Calculated properties

Crystal & Symmetry & System & Functional & Result \\
\hline
C₄H₁₂F₄O₂Se₂Sn₂ & P1̄ & at p = 2 GPa & rVV10 & electron effective mass 1.60 m_e \\
ordered MgS₀.₆Se₀.₄ & Immm & - & hybrid DFT (HSE06) & calculated bandgap 2.89 eV \\
BaSrCuAsO & P1̄ & - & SevenNet-0+D3(BJ) (machine-learned potential) & bulk modulus 41 GPa \\
Sr₃Al intermetallic & P4/mmm & - & DFT (PBEsol) & atomic volume 40.3 A^3/atom \\